Compound, Symmetry, Case, Functional, Remark, Result
yttrium cobalt silicide (YCo9Si4), #140, -, "r2SCAN, for the best-conducting or the mean polarisation", above a zero of ε1 at 1.12 eV that is too damped to count, first plasmon energy E_p (best-conducting or mean polarisation) 18.99 eV
InAsSe3, Cmc21, -, "lattice dynamics at Γ (perturbation theory in HSE06+D3, with r2SCAN's k-mesh correction)", -, min ω_opt(Γ) 44 cm-1; ω_max(Γ) without LO-TO splitting 264 cm-1
hafnium niobium carbide (HfNb2C2), #71, -, r²SCAN, -, formation energy from the elements -0.74 eV per atom
Cu2CdSnTe4, I-42m, -, r²SCAN, -, volume 30.2 Å³/atom
Ca2Ti3O8, C2/m, "gap: HSE06, wavelength: 589, thickness: 500", r²SCAN, -, calculated Kane energy E_P of the lowest direct interband transition 0.18 eV
MgCu2SiTe4, #121, -, r2SCAN with independent particles and HSE06's gap, -, polarization-dependent absorption edge shift 0.01 eV; independent-particle electronic dielectric constant 8.58; maximum theoretical power conversion efficiency (PCE) of a solar absorber layer 500 nm thick 26.4 %; absorption coefficient at 589 nm 7.42 per μm
indium tin telluride (In4SnTe7), #31, -, "G₀W₀@r2SCAN, with spin-orbit coupling where it matters, at 300 K", -, DOS mass of electrons m_de from G0W0 quasiparticle bands 0.56 m_e
Al2GeTe, #122, "temperature: 300, mass of: Al, mass: 69.7", "Boltzmann equation in r2SCAN+rVV10, with Al's mass set to 69.7", -, "directionally averaged κ_L at 300 K from the r2SCAN phonon BTE with one element's mass altered 13.83 W/m·K; largest eigenvalue of κ_lat (r2SCAN, phonon BTE, T = 300 K, one element's mass altered) 14.04 W/m·K; smallest principal component of the lattice thermal conductivity tensor at 300 K from the Boltzmann transport equation with r²SCAN and a modified mass for one element 13.43 W/m·K; ratio of κ_ph along the most conductive direction to that along the least conductive at 300 K with one element assigned a different mass (Boltzmann transport, r²SCAN meta-GGA) 1.05; κ_lat (avg., isotopically pure, 300 K, r2SCAN-BTE, mass of one element modified) 14.20 W/m·K; mean relative phonon linewidth at 300 K (BTE, r2SCAN, one element's mass changed) 0.79 %"
lead palladium bromide (PbPdBr6), #15, (011) face, r²SCAN, -, surface energy per unit area 0.11 J/m^2
CoBaTeO6, #149, -, Boltzmann equation in r2SCAN, without scattering by spins, "max-to-min anisotropy ratio of the phonon thermal conductivity at 300 K from r²SCAN BTE calculations 1.40; minimum principal component of κ_ph(300 K) from the BTE at the r²SCAN level 2.14 W/m·K; κ_l,avg at T = 300 K (r²SCAN) 2.71 W/m·K"
Hf2NbMn3, P21/m, -, r²SCAN, -, ρ 10.99 g/cm3; energy relative to the most stable decomposition products 166 meV per atom; cohesive energy of the solid 4.80 eV per atom; N(E_F) 0.49 per eV per atom
LaGeBO5, #144, -, r²SCAN, -, G 65 GPa; Young's modulus 169 GPa
barium vanadium oxide (BaV10O17), #15, -, r2SCAN+U, -, "absolute ratio of negative- to positive-Grüneisen mode contributions to thermal expansion at 300 K, calculated with r²SCAN+U 0.00 %; fully quasiharmonic direction-averaged coefficient of linear thermal expansion at 300 K (r²SCAN+U) 6.5 ×10⁻⁶ K⁻¹"
zincblende BeTe, -, -, TASK, -, calculated difference between the minimum direct gap and the fundamental gap with the TASK functional 1.62 eV
InGa2Te3, C2/m, -, LDA, with a line 95% as strong at 136 cm⁻¹, position of the strongest infrared absorption line 174 cm-1
platinum aluminum oxide (PtAlO4), #65, (010) face, r²SCAN, -, WF 7.26 eV
intermetallic Ni7Ir, #225, -, PBEsol, -, G 110 GPa; Young's modulus 286 GPa
Sc4TeS5, C2/m, -, r²SCAN, -, calculated minimum direct band gap 0.09 eV
gallium aluminum oxide (GaAlO3), #33, (112) face, r²SCAN, -, surface energy per unit area 1.58 J/m^2
ZrVO3, R3c, -, r2SCAN+U, -, maximum local magnetic moment 2.12 Bohr magnetons; magnetic polarization J 0.00 T; energy of the lowest non-ferromagnetic order relative to the ferromagnetic state -51 meV per magnetic atom
MgCd3S4, Pmn21, -, HSE06 with spin-orbit coupling, -, calculated VBM–CBM gap 2.76 eV
Zn2Ti3O8, P63mc, -, r2SCANh, -, ε_inf 4.86; min ω_opt(Γ) -64 cm-1; highest Γ-point phonon frequency including LO–TO splitting 761 cm-1
intermetallic Ti2Al3, #83, -, r²SCAN, -, calculated VBM–CBM gap 0.00 eV
BaLaSi2, Cmcm, -, r²SCAN, -, G 33 GPa; Young's modulus 79 GPa